Computed values

GGA-PBEsol gives P(S) (next to 2 Ac, 1 La and 3 Rb) in monoclinic LaAcRb2S4 (space group P2/m, monoclinic) (1 of 16 replaced) a substitution energy of 3.44 eV.
r²SCAN gives Be(Ge) in tetragonal GeS2 (space group I-42d, tetragonal) (1 of 10 replaced) a substitution energy of 1.33 eV.
GGA-PBEsol gives Ti(Ta) in half-Heusler SnCoTa (space group F-43m, cubic) (1 of 8 replaced) a substitution energy of -0.04 eV.
GGA-PBEsol predicts that In(Mg) in tetragonal Pt9YMg2 (space group P4/mmm, tetragonal) (1 of 4 replaced) has a substitution energy of 0.72 eV.
AM05 predicts that Li substituting for Al (next to 6 Al and 8 Ru) in Ru2Al3 (space group I4/mmm) (1 in 15) (remark: doubtful: it includes the strain energy of another functional's geometry) has a substitution energy of 2.36 eV.
BEEF-vdW gives Fe substituting for Mn in CaMnC2O6 (space group R-3) (1 in 4) (remark: doubtful: it includes the strain energy of another functional's geometry) a substitution energy of 1.61 eV.
rev-vdW-DF2 predicts that Mg substituting for In (8-fold site) in La3Zn8In3 (space group C2/m) (1 in 6) (remark: doubtful: it includes the strain energy of another functional's geometry) has a substitution energy of 0.19 eV.
GGA-PBEsol predicts that Li(Ir) in rutile-type IrO2 (1 of 8 replaced) has a substitution energy of -1.51 eV.
r2SCAN+SOC gives In(Mg) in tetragonal Pd9MoMg2 (space group P4/mmm, tetragonal) (1 of 8 replaced) (remark: doubtful: it includes the strain energy of another functional's geometry) a substitution energy of -0.10 eV.
optB88-vdW predicts that Hg(Au) (next to 4 In and 4 Sb) in trigonal BiIn3Au3Sb2 (space group P3m1, trigonal) (1 of 12 replaced) (remark: doubtful: it includes the strain energy of another functional's geometry) has a substitution energy of 0.72 eV.
MACE-MPA-0 (machine-learned potential) gives Li(Au) (site 2 of 2) in hexagonal AgAu6Mg (space group P-6m2, hexagonal) (1 of 18 replaced) a substitution energy of -0.93 eV.
PET-OMAD-S (machine-learned potential) predicts that Si(Rh) in Rh (1 of 27 replaced) has a substitution energy of -1.53 eV.
MACE-MPA-0 (machine-learned potential) gives Ti(Ta) in monoclinic Mo2WTa2Si3 (space group C2/c, monoclinic) (1 of 8 replaced) a substitution energy of -0.66 eV.
LDA gives P(Te) in trigonal Mo3S3Se2Te (space group P3m1, trigonal) (1 of 4 replaced) (remark: doubtful: it includes the strain energy of another functional's geometry) a substitution energy of -0.17 eV.
r2SCAN+D3(BJ) gives Ir(Sn) in tetragonal TiSn2O4 (space group P42/mbc, tetragonal) (1 of 8 replaced) a substitution energy of 4.56 eV.
PET-OMAD-S (machine-learned potential) gives Al substituting for Sn in Ti2Sn (space group P63/mmc) (1 in 12) a substitution energy of 0.30 eV.
LDA predicts that Tl(In) (site 1 of 2) in monoclinic VInO4 (space group C2/m, monoclinic) (1 of 4 replaced) (remark: doubtful: it includes the strain energy of another functional's geometry) has a substitution energy of 2.65 eV.
LDA gives As substituting for Ge in Sr3GeO (space group Imma) (1 in 8) (remark: doubtful: it includes the strain energy of another functional's geometry) a substitution energy of -0.79 eV.
GGA-PBEsol predicts that In substituting for Zn in Zr2Cu2Zn (space group P4/mbm) (1 in 6) has a substitution energy of -0.63 eV.
r²SCAN predicts that La(Sr) in trigonal PtSr3 (space group P312, trigonal) (1 of 18 replaced) has a substitution energy of 0.05 eV.
r²SCAN gives Si(Sb) (next to 3 Al and 1 Ga) in monoclinic Al5Ga3As6Sb2 (space group Cm, monoclinic) (1 of 6 replaced) a substitution energy of 0.77 eV.
optB88-vdW predicts that Sb(W) in trigonal WTa2N3 (space group P3, trigonal) (1 of 6 replaced) (remark: doubtful: it includes the strain energy of another functional's geometry) has a substitution energy of 3.03 eV.
r2SCAN+D3(BJ)-ATM predicts that Cl(O) (next to 6 Cd) in monoclinic HgCd4O5 (space group C2/m, monoclinic) (1 of 15 replaced) has a substitution energy of 1.06 eV.
PET-OMat-S (machine-learned potential) gives Ti(Nb) in eta-Cr3Nb3C (1 of 12 replaced) a substitution energy of -0.34 eV.